DFT results

- β-MoB: GGA-PBE near-Fermi-level density of states (DOS, window half-width ≈ 0.2 eV) 0.455 states/eV per atom, mean magnitude of the group velocity on the Fermi surface 5.671 10⁵ m/s
- Al (space group Fm-3m), -1% biaxial strain in the (001) plane: GGA-PBEsol near-Fermi-level density of states (DOS, window half-width ≈ 0.2 eV) 0.381 states/eV per atom, mean magnitude of the group velocity on the Fermi surface 14.85 10⁵ m/s, average in-plane normal stress (+ tensile, − compressive) -2.019 GPa
- TaNb2 (space group Fmmm): DFT-LDA near-Fermi-level density of states (DOS, window half-width ≈ 0.2 eV) 1.476 states/eV per atom, mean magnitude of the group velocity on the Fermi surface 4.659 10⁵ m/s
- SrHfZn2 (space group P4/mmm): GGA-PBE near-Fermi-level density of states (DOS, window half-width ≈ 0.2 eV) 0.621 states/eV per atom
- TiSiP2I2 (space group Pm): r2SCAN+D3(BJ) near-Fermi-level density of states (DOS, window half-width ≈ 0.2 eV) 0.241 states/eV per atom
- NaGaSeTe (space group R3m), on the lattice of InGaSeTe: rev-vdW-DF2 near-Fermi-level density of states (DOS, window half-width ≈ 0.2 eV) 0.762 states/eV per atom, mean magnitude of the group velocity on the Fermi surface 2.362 10⁵ m/s
- MoPt2 (space group Immm), +2.4% biaxial strain in the (001) plane: GGA-PBE near-Fermi-level density of states (DOS, window half-width ≈ 0.2 eV) 0.689 states/eV per atom, mean magnitude of the group velocity on the Fermi surface 4.817 10⁵ m/s, energy difference ΔE with respect to the unstrained lattice 27.94 meV/atom, average in-plane normal stress (+ tensile, − compressive) 11.71 GPa
- V2O5 (space group I4/mmm): RPBE near-Fermi-level density of states (DOS, window half-width ≈ 0.2 eV) 0.303 states/eV per atom
- Ti3PtSi4 (space group Pm), -4.5% uniaxial strain along [001], other dimensions held: r²SCAN near-Fermi-level density of states (DOS, window half-width ≈ 0.2 eV) 0.548 states/eV per atom, uniaxial stress (tension positive) -8.607 GPa
- Sr2SnPbO6 (space group P4/mmm), at 4 GPa: PBE+D3(BJ) (remark: doubtful) near-Fermi-level density of states (DOS, window half-width ≈ 0.2 eV) 0.020 states/eV per atom
- TiMoS2Se2 (space group P3m1), on the lattice of WMoS2Se2: GGA-PBEsol near-Fermi-level density of states (DOS, window half-width ≈ 0.2 eV) 0.271 states/eV per atom
- CuBC (space group P-6m2): GGA-PBE near-Fermi-level density of states (DOS, window half-width ≈ 0.2 eV) 0.130 states/eV per atom